Calculated properties

- a free-standing (101) film of 6 cation layers cut from polar orthorhombic (Pmn21) HfO2, indexed on a 3.4 × 5.1 × 3.8 Å cell, with 1 × (F⁻ added on the positive face and O replaced by F on the negative face) per 26 Å² cell: r2SCAN+rVV10 (remark: not checked against measurements; it may have no barrier to the lower form; only metastable) spacing between cation layers 1 and 2 (counted from the polarization's positive face) 2.405 Å, spacing between cation layers 2 and 3 (counted from the polarization's positive face) 2.518 Å, spacing between cation layers 3 and 4 (counted from the polarization's positive face) 2.530 Å, spacing between cation layers 4 and 5 (counted from the polarization's positive face) 2.544 Å, spacing between cation layers 5 and 6 (counted from the polarization's positive face) 2.504 Å
- formation of Ti(N(CH3)2)F3 and Al(N(CH3)2)2F from TiF4 and Al(N(CH3)2)3 via gas-phase ligand exchange: r2SCAN-D4//ωB97X-D3(BJ) (remark: not checked against measurements) reaction enthalpy at 298 K -32.7 kJ/mol
- CH3CHCH* → CH3CCH* + H* on Ru(0001): optB88-vdW//rev-vdW-DF2 (remark: the same calculation in rev-vdW-DF2 missed its lab check) activation barrier from the adsorbed reactant 0.42 eV
- I⁺ fragment ion production via e⁻ + GeClI3 → GeClI2 + I⁺ + 2e⁻ in the gas phase: PBE0-D3(BJ)//ωB97X-D3(BJ) (remark: not checked against measurements) thermochemical threshold energy at 0 K 12.71 eV
- NH2/NH-terminated β-Si3N4(0001) (6.0 NH2/nm², 6.0 NH/nm²), etch step (*N)2(*NH)ZrF + HF(g) → (*N)2ZrF2···*NH2 (HF adding across the Zr-N back bond (to *NH); Zr in place of the reacting Si atom; the site also has a dative bond to *NH), supercell cross-section 1.50 nm²: r2SCAN+rVV10 Zr-F distance at the transition state (a bond that the reaction forms) 2.76 Å, N-H distance at the transition state (a bond that the reaction forms) 2.08 Å, F-H distance at the transition state (a bond that the reaction breaks) 0.94 Å
- gas-phase ion-pair formation e⁻ + AlBr3(thf) → AlBr3⁻ + THF⁺ + e⁻, thf: tetrahydrofuran: r2SCAN-D4//ωB97X-D3(BJ) (remark: not checked against measurements) thermochemical threshold energy at 0 K 8.80 eV
- amorphous SiO2 with a surface F coverage of 4.1 nm⁻², etch step (*O)SiF3 + CF2(g) → SiF3-CF2-*O (CF2 inserting into the Si-O back bond; once the site has reacted with 1 HF), at a site with one Si that starts bonded to F at 1.56, F at 1.57, F at 1.57 and O at 1.61 Å, whose 1.61 Å bond breaks, 1.45 nm² cell: r2SCAN+rVV10 (remark: not checked against measurements; one patch of a glass that a learned potential made; one site of one small amorphous model; the surface is metastable, as it has a lower form) adsorption energy before reaction (negative if bound) -0.22 eV, reaction energy (from the separated reactants to the product) -1.10 eV
- hydrogen interstitial (H_i) in a-In-Ga-Zn-O with In:Ga:Zn = 5:1:3, Fermi energy at E_C, chemical potential set by ½H2: r2SCAN (remark: a learned potential made the glass; not checked against measurements) standard deviation over sites of the formation energy (charge +1) 0.25 eV, standard deviation over sites of the formation energy (charge -1, counting only the hydride at -1) 0.21 eV
- the reaction NH2* → NH* + H* on Ni/Si-terminated NiSi(010) (axes b < a < c): harmonic transition-state theory on rev-vdW-DF2 (remark: this method missed its lab check on barriers) log10 of the forward rate constant in s⁻¹ (200 °C) 3.9, log10 of the forward rate constant in s⁻¹ (300 °C) 5.5, log10 of the forward rate constant in s⁻¹ (400 °C) 6.7, log10 of the backward rate constant in s⁻¹ (300 °C, per site at unit coverages) 2.0
- Cu2O(100) with 5.6 bridging OH per nm² (a model of copper's native oxide), bis(2,4-dimethylpentadienyl)ruthenium adsorbed, 1.43 nm² cell: transition-state theory on rev-vdW-DF2//r2SCAN+rVV10 (remark: not checked against measurements) Arrhenius activation energy of molecular desorption (250 °C) 0.64 eV, log10 of the rate constant of molecular desorption in s⁻¹ (150 °C) 10.2, log10 of the rate constant of molecular desorption in s⁻¹ (250 °C) 11.7, log10 of the rate constant of molecular desorption in s⁻¹ (350 °C) 12.7
- Pt (Fm-3m), freestanding [111]-oriented nanowire, 1.25 nm in diameter,, 55 atoms in one repeat length: PBEsol (remark: not checked against measurements) excess energy over the bulk crystal (0 K) 0.694 eV/atom, excess energy per nominal surface area (0 K) 2.31 J/m²
- amorphous InGaZnO4 of low density (5.53 g/cm³), O atom (bonded to 1 In, 1 Ga and 2 Zn; 2.60 Å from the defect) at interstitial H (charge -1; as H on metal; nearest metals Zn at 1.8 Å, In at 1.9 Å, Zn at 2.5 Å, Ga at 2.8 Å and In at 3.1 Å): r2SCAN (remark: such values missed their lab check; a learned potential made the glass; usually not the lowest form at this charge) quadrupole coupling C_Q of ¹⁷O 3.82 MHz, field-gradient asymmetry η 0.58
- TaSi2 (P6222), F trapped at a vacancy of Ta, F next to 2 Si, including the vacancy's formation, F taken from HF with release of H2, removed Ta referred to the pure element: RPBE on rescaled r2SCAN geometries (remark: not checked against measurements) solution energy (without zero-point energy) 4.70 eV, solution energy (with zero-point energy from r2SCAN) 4.64 eV
- *SiCl3N(C(CH3)(NCH3))(CH3) → *Me-amd + *SiCl3 on NiSi2(111) (Si-term.), Me-amd: N,N'-dimethylacetamidinate: optB88-vdW//rev-vdW-DF2 (remark: the same calculation in rev-vdW-DF2 missed its lab check; a lower, chelated state may have been missed; only an estimate, as no saddle converged) activation barrier from the adsorbed reactant 0.98 eV
- a single Mo adatom on Mo(110) with Au in a quarter of its top layer: r2SCAN+rVV10 (remark: the adatom is metastable, as it's lower once it enters or rearranges the surface; the added element's arrangement is assumed) energy change on exchange with a surface atom -1.578 eV
- Ta (Im-3m), sheared along [1-11] on (110), cell otherwise free to relax: r2SCAN true shear stress (at 1.4% shear strain) 0.79 GPa, true shear stress (at 3.5% shear strain) 2.05 GPa, true shear stress (at 7% shear strain) 3.96 GPa, true shear stress (at 10.5% shear strain) 5.12 GPa, true shear stress (at 11.4% shear strain) 5.15 GPa
- ZnS (F-43m), 1/2[1-10](111) slip, on the shuffle plane, electron density n_e = 2×10²⁰ /cm³ (free carriers): r2SCAN (remark: not checked against measurements) unstable stacking fault energy (relaxed only along the normal) 963 mJ/m², fraction of the slip at the energy's maximum (relaxed only along the normal) 0.5, greatest restoring stress (relaxed only along the normal) 8.46 GPa
- reaction Al(N(CH3)2)(iPr-amd)* → Al(N(CH3)2)* + iPr-amd* on Al/Co-terminated CoAl(110), iPr-amd: N,N'-diisopropylacetamidinate: rev-vdW-DF2 (remark: this method missed its lab check; the program warned about an electronic state) activation barrier from the adsorbed reactant 1.05 eV
- gas-phase reaction IrCp(CO)(CNMe) → IrCp(CO) + CNMe, CNMe: methyl isocyanide: r2SCAN-D4//PBE0-D3(BJ) (remark: not checked against measurements; a ground state's spin is unsure) bond dissociation enthalpy at 298 K 295.5 kJ/mol
- substitutional H at the Sc site 0.2 Å below the Al/Sc-terminated Al3Sc(111) surface, H sits at the side of the vacancy, whose formation is included: BEEF-vdW on rescaled rev-vdW-DF2 geometries (remark: the same calculation in rev-vdW-DF2 missed its lab check on pure metals) substitution energy (H taken from gaseous ½ H2, Sc returned to solid Sc) 2.28 eV, segregation energy (from the like site 4.9 Å deep, negative if this site is favored) -0.81 eV
- the reaction H2O2* → OOH* + H* on Ir(111): optB88-vdW//rev-vdW-DF2 (remark: the same calculation in rev-vdW-DF2 missed its lab check; further bonds break past the saddle) activation barrier from the adsorbed reactant 0.58 eV, energy of the transition state relative to the gas-phase reactant -0.09 eV
- gaseous SiH2(NMe2)⁺, cation of: (dimethylamido)dihydridosilicon: ωB97M-V//ωB97X-D3(BJ) ground-state spin multiplicity 1
- Si(100)-(2×1), with one NH2 and one H on each dimer, and every NH2 on the same side of the row, recoil ejection of SiH from the surface, kick along the outward normal to the group SiH as a whole, which has 3 Si-Si bonds to the surface and whose Si lies 2.28 Å below the highest atom, 1.18 nm² cell at 0 K, one trajectory after a recoil of 9.659 eV: r2SCAN molecular dynamics magnetic moment within the SiH's atomic spheres (at 80.19 fs) 0.13 μB, magnetic moment within the SiH's atomic spheres (at 102.65 fs) 0.20 μB, magnetic moment within the SiH's atomic spheres (at 131.22 fs) 0.26 μB
- Pd (Fm-3m), O(i), most favorable position, O 4-fold coordinated by Pd: r2SCAN (remark: run without spin, though r2SCAN would give the crystal moments) vibrational energy ħω of O in the fixed host (lowest of three modes) 63 meV, vibrational energy ħω of O in the fixed host (middle of three modes) 63 meV, vibrational energy ħω of O in the fixed host (highest of three modes) 63 meV
- wurtzite AlN, C(N), charge +2, spin 1/2, about Cs symmetry, nucleus: Al with 4 N at 1.88 to 1.91 Å, 4.96 Å from the atom with the most spin, mean of 2 alike: r2SCAN on HSE06 geometries (remark: this charge is never the stable one; the ground state is unsure; the isotropic part lacks core polarization) isotropic ²⁷Al hyperfine coupling a 7.43 MHz, axial ²⁷Al hyperfine coupling b (A∥ = a + 2b) 1.31 MHz
- reaction Rh(acac)(CO)2* → Rh(CH3C(O)CHC(CH2)O)(CO)2* + H* on Rh(111) precovered with 10.2 O per nm², 1.57 nm² cell, acac: acetylacetonate: optB88-vdW//rev-vdW-DF2 (remark: the same calculation in rev-vdW-DF2 missed its lab check on clean surfaces' barriers) activation barrier from the adsorbed reactant 1.61 eV, energy of the transition state relative to the gas-phase reactant 0.21 eV
- Br⁺ fragment ion production via e⁻ + SOBr2 → SOBr + Br⁺ + 2e⁻ in the gas phase: B2GP-PLYP-D3(BJ)//ωB97X-D3(BJ) (remark: not checked against measurements) thermochemical threshold energy at 0 K 13.25 eV
- 4H-SiC(0001), with one H on each top Si atom: r2SCAN ΔSCF on r2SCAN+rVV10 geometries core-level Si 2p3/2 binding energy (interior line, about 4 Å deep, from the vacuum level, calibrated to one measured line) 105.63 eV, core-level C 1s binding energy (interior line, about 4 Å deep, from the vacuum level, calibrated to one measured line) 287.96 eV
- BN (F-43m), Va(B), charge -1, spin 1, about Cs symmetry, nucleus: B with 4 N at 1.51 to 1.60 Å, 3.04 Å from the atom with the most spin, mean of 2 alike: HSE06 (remark: in a test radical the isotropic part was over 25% off the all-electron value) principal ¹¹B hyperfine value (smallest in size) -2.60 MHz, principal ¹¹B hyperfine value (middle in size) -5.42 MHz, principal ¹¹B hyperfine value (largest in size) -6.15 MHz, core-polarization part of the isotropic ¹¹B hyperfine coupling 0.42 MHz
- SiClI3 adsorbed on the Si-terminated (10-11) surface of hexagonal MoSi2: detailed balance with unit sticking on r2SCAN+rVV10//rev-vdW-DF2 (remark: the same calculation in rev-vdW-DF2 missed its lab check on binding energies) log10 of the desorption rate constant in s⁻¹ (200 °C) 10.4, log10 of the desorption rate constant in s⁻¹ (300 °C) 11.6, log10 of the desorption rate constant in s⁻¹ (400 °C) 12.3
- WP2 (Cmc21): rev-vdW-DF2 highest phonon frequency, without LO-TO splitting 526 cm-1, zero-point energy 0.053 eV/atom, vibrational entropy at 298 K per mole of formula units 65.6 J/(mol K)
- SiGe (F-43m) with Bi replacing 3.12% of the Si atoms (7.3×10²⁰ cm⁻³), ordered alloy supercell, periodic charge-neutral doping, pristine r2SCAN lattice constants, SOC not included: r2SCAN (remark: the same calculation in HSE06 missed its lab check; the mass is rough, as the band is strongly mixed) optical effective mass of the electrons 0.395 m_e, unscreened plasma energy 1.60 eV